{"formula": "Pd9TiHf2", "sg": "#123", "xc": "r²SCAN", "modulus of the Ti atomic spin moment with SO coupling [μB]": 0.34, "total spin mag. moment incl. SO coupling [μB per formula unit]": 0.31}
{"formula": "IrS4", "sg": "#14", "xc": "r2SCAN+rVV10", "real part of the dielectric constant at a wavelength of 633 nm": 8.6, "imaginary permittivity ε″ at 633 nm": 4.9}
{"formula": "Mn2LiCs3Br9", "sg": "#164", "xc": "HSE", "calculated band-gap energy [eV]": 0.0}
{"formula": "CoSrF4", "sg": "#40", "xc": "r2SCAN+U", "enthalpy of formation [eV atom⁻¹]": -3.2}
{"formula": "Co4Ag3SrO12", "sg": "#204", "xc": "r2SCAN+U", "magnetic moment [μ_B/atom]": 0.3}
{"formula": "SbAs2", "sg": "#12", "xc": "r2SCAN+rVV10", "partial DOS of Sb 5s states at E_F per eV and Sb atom": 0.012, "partial DOS of Sb 5p states at E_F per eV and Sb atom": 0.052, "partial DOS of As 4s states at E_F per eV and As atom": 0.013, "partial DOS of As 4p states at E_F per eV and As atom": 0.053}
{"formula": "CrMnKCl6", "sg": "#163", "xc": "r2SCAN+U+rVV10", "saturation magnetization [T]": 0.40}
{"formula": "C5H22B11NSn", "sg": "#2", "xc": "r2SCAN+rVV10", "ΔE(VB1–VB2) [eV]": 0.00}